Simulation summary

MACE-MPA-0 (machine-learned potential) gives Cu3Au-type Ni3Pt(111) surface (film thickness 10.6 Å) a surface energy σ of 1.85 J/m².
r2SCAN predicts that ZrSi2-type hafnium disilicide(001) surface (film thickness 7.3 Å) (remark: doubtful: it includes the strain energy of another functional's geometry) has a surface energy σ of 1.58 J/m².
LDA predicts that the (11-20) surface of Mg3ZnO4 in R-3m (7.5 Å film) (remark: doubtful: it includes the strain energy of another functional's geometry) has a surface energy σ of 2.37 J/m².
When Fe (bcc, Im-3m) is measured, the mean surface energy is 2.1 J/m². WC gives the (110) surface of Fe (iron) in Im-3m, cubic (film thickness 13.6 Å) (remark: doubtful: it includes the strain energy of another functional's geometry) a surface energy σ of 2.89 J/m².
r2SCAN+rVV10 predicts that the (010) surface of NiNbO4 in P2/c (10.9 Å film) has a surface energy σ of 1.47 J/m².
MACE-MPA-0+D3(BJ) (machine-learned potential) gives ordered Ge0.5Sn0.5O2(100) surface in Cmmm, orthorhombic (film thickness 6.5 Å) a surface energy σ of 1.13 J/m².
PBEsol predicts that Sr2Li2CTe(100) surface in Pmn21, orthorhombic (film thickness 8.2 Å) has a surface energy σ of 0.46 J/m².
PBE predicts that beta-antimony tetroxide(110) surface in C2/c, monoclinic (film thickness 10.1 Å) (remark: doubtful: it includes the strain energy of another functional's geometry) has a surface energy σ of 1.09 J/m².
PBE gives MoTiN(100) surface in I-4m2, tetragonal (film thickness 6.4 Å) a surface energy σ of 1.82 J/m².
rev-vdW-DF2 predicts that Re3N(11-20) surface in P-6m2, hexagonal (film thickness 5.6 Å) (remark: doubtful: it includes the strain energy of another functional's geometry) has a surface energy σ of 4.10 J/m².
RPBE gives the (100) surface of NiCu5 in C2/m (18.4 Å film) (remark: doubtful: it includes the strain energy of another functional's geometry) a surface energy σ of 1.09 J/m².
PBEsol predicts that the (100) surface of CoNi6 in C2/m (9.9 Å film) has a surface energy σ of 2.62 J/m².
PBE predicts that orthorhombic perovskite strontium zirconate(001) surface in Pnma, orthorhombic (film thickness 11.5 Å) (remark: doubtful: it includes the strain energy of another functional's geometry) has a surface energy σ of 1.17 J/m².
WC predicts that the (11-20) surface of GaAlP2 in R3m (9.7 Å film) (remark: doubtful: it includes the strain energy of another functional's geometry) has a surface energy σ of 0.98 J/m².
r2SCAN predicts that the (010) surface of Si2N2O (disilicon dinitride oxide) in Cmc21, orthorhombic (film thickness 5.5 Å) has a surface energy σ of 2.27 J/m².
PET-OMat-S (machine-learned potential) predicts that NiFe2(110) surface in Cmme, orthorhombic (film thickness 3.5 Å) (remark: doubtful: the cell's symmetry or starting geometry may have kept it from a lower structure) has a surface energy σ of 2.43 J/m².